Simulation summary

rhombohedral Tl$_3$Ce$_3$PaS$_8$ (space group R$\bar{3}$m) / r²SCAN+rVV10 shifted to the HSE06 gap / refractive index at long wavelengths 2.36 / electronic permittivity 5.57 / refractive index at 589 nm 2.41 / birefringence at long wavelengths 0.071 / birefringence at 589 nm 0.046 / onset of direct absorption at 1 per μm 1.95 eV
hexagonal Sr$_2$Zn$_6$Si$_3$ (space group P$\bar{6}$2m) / r2SCAN / bulk modulus 68 GPa